DFT results

r2SCAN+rVV10 gives Rb2AuH (Cmcm, No. 63) an electron density of states mass of 1.0 m_e, an effective density of conduction states at 300 K of 2.7e+19 per cm³, a distance to the next conduction band of 1.23 eV, a hole mass of 0.81 m_e, a hole density of states mass of 1.4 m_e and an effective density of valence states at 300 K of 4.1e+19 per cm³.